## Fe5 Mn1 [P-3m1]
DFT-LDA results
DOS near E_F (about ±0.2 eV): 1.254 states/eV per atom
spin polarisation near the Fermi level: 47.00 %
largest on-site spin moment: 2.032 μB

## S8 Sn3 Zr1 [R-3m]
GGA-PBEsol results
lattice parameter a: 7.318 Å
c-axis length: 17.88 Å
calculated density: 4.227 g cm⁻³
average distance from each atom to its closest neighbor: 2.568 Å
minimum first-shell coordination distance d_min of Zr: 2.572 Å
maximum distance from Zr to its first-shell neighbors: 2.572 Å

## Ag1 Au1 In1 Pd1 [F-43m]
r²SCAN results
calculated E_gap: 0.00 eV

## 2H-SiC, -1% biaxial strain in the (0001) plane
GGA-PBEsol results
lattice strain perpendicular to the (0001) planes: 0.211 %

## Al1 Bi2 O6 Ti1 [R3]
SevenNet-l3i5 (machine-learned potential) results
Hill shear modulus: 41.46 GPa
VRH Young's modulus: 109.6 GPa
c11: 180.8 GPa
c12: 100.6 GPa
c13: 61.46 GPa
c33: 135.8 GPa

## Hf5AlSiC3 [R3m]
SevenNet-l3i5 (machine-learned potential) results
formation energy per atom: -0.84 eV per atom

## Fe4 O11 Sr2 Y2 [Cmmm]
r²SCAN results
largest on-site spin moment: 3.980 μB

## Al1 C1 W1 Zr1 [P-3m1], P3m1 order with 0% unlike pairs
GGA-PBEsol results
DOS near E_F (about ±0.4 eV): 0.376 states/eV per atom
E − E(P-6m2 ordering): 39.92 meV per atom

## LiCl [P63mc]
PET-OMat-S (machine-learned potential) results
softest optical mode frequency at q = 0 (negative if unstable): 75.45 cm^-1

## wurtzite MgS
HSE results
calculated smallest valence-to-conduction band gap at the same k-point: 4.552 eV

## O8 Si3 Sn1 [P3m1]
SevenNet-l3i5+D3(BJ) (machine-learned potential) results
V/N: 19.6 Å^3/atom

## Al1 Ga1 Sb2 [R3m]
DFT-LDA results
remark: doubtful: the gap is so narrow that the bands may be crossed or inverted
calculated smallest valence-to-conduction band gap at the same k-point: 0.057 eV

## Ba2 Bi2 Zn1 [Ibam], -3% biaxial strain in the (010) plane
GGA-PBE results
maximum distance from Zn to its first-shell neighbors: 2.861 Å
lattice strain perpendicular to the (010) planes: 1.550 %

## Cd1 Mn2 Pt1 Sb2 [Pm]
GGA-PBEsol results
V/N: 21.5 Å^3/atom

## Ba1 O6 Pb1 Sr1 Zr1 [Pmm2]
GGA-PBEsol results
calculated E_gap: 1.36 eV

## TaS2, sheet, +3% biaxial strain in its plane
r²SCAN results
DOS near E_F (about ±0.2 eV): 0.611 states/eV per atom
strain energy: 20.48 meV per atom
average in-plane stress (tensile positive): 3.234 N/m

## Ba1 Cl1 F1 [P4/nmm], -1.5% biaxial strain in the (100) plane, other dimensions held
GGA-PBEsol results
softest optical mode frequency at q = 0 (negative if unstable): 82.60 cm^-1
average high-frequency dielectric constant: 3.123
n_avg (long-wavelength limit, mean over directions): 1.767
experiment: unstrained Ba1 Cl1 F1 (tetragonal, P4/nmm): refractive index = 1.64 (single value)

## Al2 O6 Sr1 Zr1 [R32], at 12 GPa
MACE-MPA-0 (machine-learned potential) results
V/N: 9.9 Å^3/atom

## Ge1 Mo1 [P2₁3]
PET-MAD-S 1.6 (machine-learned potential) results
formation energy per atom: -0.09 eV per atom

## alpha-Ta2C [P-3m1], +1.2% biaxial strain in the (0001) plane
GGA-PBE results
total density of states (TDOS) at E_F: 0.235 states/eV per atom
mean Fermi speed: 4.304 10⁵ m/s

## Y2Bi2Se3Te3 [Cm], -4.5% biaxial strain in the (100) plane
r²SCAN+D3(BJ) results
remark: doubtful
average electron effective mass: 0.64 m₀

## Li4Mg2SiSn [Cmm2], -1% uniaxial strain along [001]
GGA-PBEsol results
maximum distance from Si to its first-shell neighbors: 3.427 Å
strain averaged over the two transverse directions: 0.332 %

## Cd1 Mg2 O6 Zn3 [P3m1], +2.4% biaxial strain in the (11-20) plane
HSE03 results
calculated smallest valence-to-conduction band gap at the same k-point: 2.476 eV

## Mn3 Sn2 V3 [Pm]
DFT-LDA results
remark: doubtful: it includes the strain energy of another functional's geometry
formation energy per atom: -0.02 eV per atom